Simulation summary

triclinic Ga8TeSe7 (space group P1, No. 1), substitutional iodine on the selenium site (site 3 of 7), 1/14 substitution by rVV10 => calculated gap between filled and empty levels 0.000 eV
trigonal In8Al15GeAs20Sb4 (space group P3m1, No. 156) by HSE06 => calculated gap between filled and empty levels 0.000 eV
cubic CsRbSnI6 (space group F-43m, No. 216), substitutional iron on the tin site, 1/4 substitution by PBEsol+U (remark: doubtful: the moment doesn't fit the electron count, so bands are partly filled on this k-mesh) => calculated gap between filled and empty levels 0.000 eV
rhombohedral CsCrTe2 (space group R3m, No. 160), neutral tellurium vacancy defect (site 1 of 2), 28-atom supercell by LDA => calculated gap between filled and empty levels 0.000 eV
cubic Fe3Sn7 (space group Im-3m, No. 229), neutral hydrogen interstitial defect, 40-atom supercell by SCAN+rVV10 => calculated gap between filled and empty levels 0.000 eV
tetragonal AgCuCdGeSe4 (space group I-4, No. 82), substitutional gallium on the cadmium site, 1/4 substitution by r²SCAN => calculated gap between filled and empty levels 0.000 eV
Fr2GeP2 (space group Ibam), Nb substituting for Ge, 25% Nb by EV93 => calculated gap between filled and empty levels 0.514 eV
monoclinic TaNbAsP (space group Cc, No. 9), substitutional lead on the arsenic site (site 1 of 2), 1/8 substitution by PBEsol => calculated gap between filled and empty levels 0.000 eV
monoclinic Sc5Al3N8 (space group P2/m, No. 10), substitutional mercury on the aluminum site (site 1 of 2), 1/6 substitution by PBEsol (remark: doubtful: the moment doesn't fit the electron count, so bands are partly filled on this k-mesh) => calculated gap between filled and empty levels 0.000 eV
CuSO4, sheet by HSE06 => calculated gap between filled and empty levels 3.483 eV, largest spin moment on one atom 0.751 μB
monoclinic Hg2Zn2S3Te (space group Pm, No. 6) by PBEsol+U => calculated gap between filled and empty levels 0.000 eV
orthorhombic Pb4S3Se (space group Pmm2, No. 25), neutral sulfur vacancy defect (site 1 of 2), 32-atom supercell by r²SCAN+rVV10 => calculated gap between filled and empty levels 0.000 eV